diamond cubic Si [Fd-3m], Au on Si's site next to C on Si's site, charge -1, spin 1, about C3v symmetry, nucleus: Si with 4 Si at 2.36 Å, 6.22 Å from the atom with the most spin, mean of 3 alike; PBEsol on HSE06 geometries (remark: the isotropic part lacks core polarization); isotropic part of the ²⁹Si hyperfine tensor -5.65 MHz; ²⁹Si dipolar hyperfine coupling T (A∥ = a_iso + 2T) -1.26 MHz
quartz (silica) [P3221, no. 154], Sn_Si–V_O pair, charge +1, spin 1/2, about C1 symmetry, nucleus: Si with 4 O at 1.60 to 1.62 Å, 3.31 Å from the atom with the most spin; PBEsol on HSE06 geometries (remark: this charge is never the stable one; the isotropic part lacks core polarization); isotropic part of the ²⁹Si hyperfine tensor -26.0 MHz; ²⁹Si dipolar hyperfine coupling T (A∥ = a_iso + 2T) -2.15 MHz